Calculations on cubic AlCuNiNb [F$\bar{4}$3m, cubic] with GGA-PBEsol yield a C$_{44}$ of 89.21 GPa, a polycrystalline Poisson's ratio ν (Hill average) of 0.365, a longitudinal sound velocity v$_{l}$ (polycrystalline) of 5.845 km s⁻¹, a transverse sound velocity v$_{t}$ of the polycrystalline aggregate of 2.697 km s⁻¹ and a Θ$_{D}$ (elastic) of 381.2 K.

With PET-OMAD-S (machine-learned potential), we obtain for rhombohedral SnPdSe$_{2}$ [R$\bar{3}$m, rhombohedral] a C$_{44}$ of 49.41 GPa, a polycrystalline Poisson's ratio ν (Hill average) of 0.345, a longitudinal sound velocity v$_{l}$ (polycrystalline) of 3.993 km s⁻¹, a transverse sound velocity v$_{t}$ of the polycrystalline aggregate of 1.943 km s⁻¹ and a Θ$_{D}$ (elastic) of 236.4 K.

Calculations on tetragonal Al$_{3}$Rh$_{2}$Mn [P4/mmm, tetragonal] with MACE-MPA-0 (machine-learned potential) yield a C$_{44}$ of 117.1 GPa, a polycrystalline Poisson's ratio ν (Hill average) of 0.232, a longitudinal sound velocity v$_{l}$ (polycrystalline) of 6.006 km s⁻¹, a transverse sound velocity v$_{t}$ of the polycrystalline aggregate of 3.546 km s⁻¹ and a Θ$_{D}$ (elastic) of 493.8 K.

Calculations on tetragonal Sn$_{3}$CGe$_{2}$ [I$\bar{4}$m2, tetragonal] with MACE-MPA-0 (machine-learned potential) yield a C$_{44}$ of 33.97 GPa, a polycrystalline Poisson's ratio ν (Hill average) of 0.323, a Vickers hardness H$_{V}$ from an empirical formula of 4.304 GPa, a longitudinal sound velocity v$_{l}$ (polycrystalline) of 4.313 km s⁻¹, a transverse sound velocity v$_{t}$ of the polycrystalline aggregate of 2.207 km s⁻¹ and a Θ$_{D}$ (elastic) of 254.2 K.